PBEsol+DMFT gives Cd on the Mn site (CdMn) (next to 6 Co and 2 Mn) in Mn4Co3 (space group R-3) (1 in 16) a largest long-lived d-shell local moment in the paramagnetic state of 3.338 Bohr magnetons and a largest instantaneous d-shell magnetic moment of 3.546 Bohr magnetons. PBEsol+DMFT gives the (001) surface of ZrCoSi (space group Pnma) (14.1 Å film) a largest long-lived d-shell local moment in the paramagnetic state of 0.282 Bohr magnetons, a largest instantaneous d-shell magnetic moment of 1.419 Bohr magnetons and a quasi-particle mass in units of the bare band mass of 1.239.